Simulation summary

compound & space group & case & functional & remark & result \\
\hline
In2GaP3 & Imm2 & (010) surface, 18.2 Å film & PBEsol & - & average nearest-neighbour interatomic distance 2.423 Å; vertical distance between the film's topmost and bottommost nuclei 16.48 Å; shortest interatomic contact 2.353 Å \\
beta1-NiZn & P4/mmm & (110) surface, 3.8 Å film & LDA & - & calculated electronic band gap 0.00 eV \\
anti-CdI2-type silver subfluoride (11$\bar{2}$0) & - & t$_{film}$ = 7.4 Å & PBE & - & mean density of states in a window of roughly ±0.2 eV centred on E$_F$ 0.133 states/eV per atom \\
RbMnSb & P4/nmm & Zn substituting for Mn, under -1.5% of biaxial strain in the (001) plane (on the ordered crystal's own axes), 1 in 8 & SCAN & - & total spin moment m$_s$ of the cell 5 μ_B; largest atomic spin magnetic moment 4.139 μ_B \\
In$_3$Al$_2$P$_2$As$_3$ & Cm & neutral missing As atom (site 2 of 3), supercell size: 30 atoms, reference: pure elements & r2SCAN+D4 & doubtful: it includes the strain energy of another functional's geometry & formation energy E$_f$ 4.27 eV \\
CoAg (11$\bar{2}$0) & P$\bar{6}$m2 & t$_{film}$ = 5.4 Å & PBE & - & average nearest-neighbour interatomic distance 2.458 Å; vertical distance between the film's topmost and bottommost nuclei 4.382 Å; shortest interatomic contact 2.241 Å \\
K3RbH4 & Pm-3m & - & PBEsol & - & calculated density 1.857 g/cm³; average nearest-neighbour interatomic distance 2.849 Å; a 5.697 Å; Rb–neighbour distance averaged over the 6 closest atoms 2.849 Å; K–neighbour distance averaged over the 6 closest atoms 2.849 Å \\
NbWS$_3$Se & P3m1 & neutral W-on-Se antisite, simulation box of 24 atoms & optB88-vdW & doubtful: the average over energy may be far from the value at the Fermi level itself, and can even change the other way & mean density of states in a window of roughly ±0.4 eV centred on E$_F$ 0.459 states/eV per atom \\
Ge$_3$Si$_3$N$_8$ & Pm & Al-for-Si substitution (site 2 of 3), 1-in-6 replacement & LDA & - & a 7.813 Å; unit cell dimension b 2.992 Å; lattice constant c 7.879 Å; average distance from the dopant site to its 4 nearest neighbors 1.819 Å; volume change per atom 1.667 % \\
PbCdSeTe & R3m & neutral interstitial Li atom, supercell size: 28 atoms, reference: pure elements & PET-OMat-S (machine-learned potential) & - & formation energy E$_f$ -0.99 eV \\
lithium hexafluorozirconate (Li$_2$ZrF$_6$) & P$\bar{3}$1m & neutral missing Li atom, supercell size: 27 atoms, reference: pure elements & SevenNet-0+D3(BJ) (machine-learned potential) & - & formation energy E$_f$ 6.42 eV \\
gold diantimonide (AuSb$_2$) & Pa$\bar{3}$ & Bi-for-Sb substitution, 1-in-16 replacement & r²SCAN & - & mean density of states in a window of roughly ±0.4 eV centred on E$_F$ 0.395 states/eV per atom \\
WMoSi4 & C2/m & neutral W vacancy, 36-atom cell & PBE & - & mean density of states in a window of roughly ±0.4 eV centred on E$_F$ 0.128 states/eV per atom \\
Ga$_3$AlAs$_2$Sb$_2$ (11$\bar{2}$0) & P3m1 & t$_{film}$ = 8.4 Å & PBE+D3 & - & CBM depth below vacuum 3.73 eV \\
TlBiSeTe (11$\bar{2}$0) & R3m & t$_{film}$ = 4.4 Å & LDA & - & CBM depth below vacuum 3.84 eV \\
niobium diboride (NbB$_2$) & Cmmm & - & r²SCAN & - & mean density of states in a window of roughly ±0.4 eV centred on E$_F$ 0.303 states/eV per atom \\